DFT results

Within DD-PBE0 on HSE06 geometries, a substitutional Cu impurity at the Ti site (Cu_Ti) in anatase (TiO₂) (charge -2, spin 1/2, about C2v symmetry, nucleus: Cu with 6 O at 1.95 to 2.32 Å, part of the defect and with the most spin) (remark: transition-metal guests' couplings missed their lab check; much of the isotropic part may be the PAW potential's error; the orbital term is left out, and may be large) is found to have a Fermi contact contribution to the ⁶³Cu hyperfine coupling of -241 MHz. Within r2SCAN+rVV10, (dimethylamino)dimethyl(octyl)silane adsorbed on clean (110) surface of tungsten (1.48 nm² cell) (remark: crowded by its periodic images) is found to have an E_ads of the molecule (negative = bound) of -2.25 eV. Within r2SCAN+rVV10, the reaction [C5H13O2Si]* + Ru(PhEt)(Et-chd) → [C5H13O2Si]Ru(PhEt)* + Et-chd (Ru(PhEt)(Et-chd) = (1-ethyl-1,4-cyclohexadiene)(ethylbenzene)ruthenium) at a full inhibitor layer of trimethoxy(propyl)silane (bound by Si(nPr)(OMe)3 + H* → SiC5H13O2* + CH4O; 2.8 per nm²) on amorphous SiO2 with 4.1 OH per nm² (1.45 nm² cell) (remark: not checked against measurements; crowded by its periodic images; from a constrained structure, not a true saddle; one patch of a glass that a learned potential made; the constraint may raise the top; the slab has a lower form; the true top may be higher) is found to have an activation barrier relative to the adsorbed state of 2.90 eV. AlHI2 adsorbed on Al-terminated Al3Ta(110) was studied in r2SCAN+rVV10//rev-vdW-DF2 (remark: the same calculation in rev-vdW-DF2 missed its lab check), where its adsorption energy E_ads (negative = bound) equals -2.73 eV and its formation energy (reference species: Al(s), HI(g), H₂(g)) equals -4.18 eV. The reaction O-H* + MoOF4 → O-MoOF3* + HF at a full inhibitor layer of aniline (bound by aniline + OH* → C6H6N* + H2O; 4.5 per nm²) on a-Al₂O₃ (7.2 OH/nm²) (1.11 nm² cell) was studied in HSE06-D3(BJ)//r2SCAN+rVV10 (remark: not checked against measurements; from a constrained structure, not a true saddle; its electronic state is in doubt; one patch of a glass that a learned potential made; the slab has a lower form; the true top may be higher), where its energy of the transition state with respect to the separated reactants equals 1.57 eV, its activation barrier relative to the adsorbed state equals 1.91 eV and its shift of the transition-state energy by the inhibitor, inhibited less uninhibited surface, each at its best site equals 2.89 eV. Within ωB97X-D3(BJ), gaseous ZnFI⁺ (doublet, cation of: fluoroiodozinc) is found to have an internuclear separation R(Zn–F) of 1.718 angstrom, an internuclear separation R(Zn–I) of 2.516 angstrom and a F–Zn–I angle of 180 deg. Within HSE06 on r2SCAN geometries, an In atom (bonded to 6 O; to 5 O without the defect; 2.64 Å from the defect) at interstitial H (charge +1; as a hydroxyl; nearest metals In at 2.6 Å, In at 2.6 Å, In at 2.7 Å, Ga at 2.8 Å and Ga at 2.9 Å) in amorphous 3:1:2 indium-gallium-zinc oxide (remark: such values missed their lab check, which had only other elements; a learned potential made the glass) is found to have a C_Q(¹¹⁵In) of 171 MHz. Within r2SCAN+rVV10//rev-vdW-DF2, the reaction CH3NCH2* → CH3NCH* + H* on Ir(111) (remark: not checked against measurements) is found to have a reaction energy relative to isolated adsorbed species, without coadsorbate interactions of -0.31 eV. Within ωB97M-V/C-PCM//B3LYP-D4, the aqueous cleavage of the Ge-N bond of Ge(OH)3-NHGeH3 (a cluster model of germanium oxynitride) by F⁻ (3 further explicit waters, etchant at 1 mol/L, associative path) (remark: this method missed its lab check; the change with temperature is unreliable) is found to have a log10 of the per-bond transition state theory rate in s⁻¹ at 80 °C in 1 M etchant of 4.5. Within r2SCAN+rVV10, the reaction HfCp(OMe)3 → Hf(C5H5)(OMe)2* + OMe* (HfCp(OMe)3 = (cyclopentadienyl)trimethoxohafnium) on clean (110) surface of molybdenum (1.12 nm² cell) is found to have a Hf–O separation at the saddle point for the bond that breaks of 3.06 angstrom and a lower bound on ν_imag of the transition state of 196 cm-1. As on Si's site next to a vacancy of Si in diamond cubic Si [Fd-3m] (charge 0, spin 1/2, about Cs symmetry, nucleus: Si with 4 Si at 2.36 Å, 3.82 Å from the atom with the most spin) was studied in HSE06 (remark: the isotropic part lacks core polarization), where its smallest-magnitude principal value of the ²⁹Si hyperfine tensor equals -21.8 MHz, its middle principal silicon-29 HFC value by magnitude equals -22.7 MHz and its ²⁹Si principal hyperfine coupling constant of largest magnitude equals -36.9 MHz. A substitutional Cr impurity at the Cd site (Cr_Cd) in wurtzite CdS was studied in r2SCAN+rVV10 with HSE06 band edges (remark: this method missed its lab check on levels), where its E_ZPL (hole capture, initial charge 0) equals 1.16 eV, its Franck–Condon relaxation energy on hole trapping by the 0 charge state equals 0.32 eV, its ⟨ħω⟩ (h⁺ capture, initial q = 0) equals 29 meV, its lower limit of the Huang-Rhys parameter for hole capture at q = 0 equals 11.0, its ΔEb (classical, nonradiative hole capture, q = 0) equals 0.54 eV and its photoluminescence linewidth at 300 K for recombination of a valence-band hole with the defect in charge state 0 equals 0.32 eV.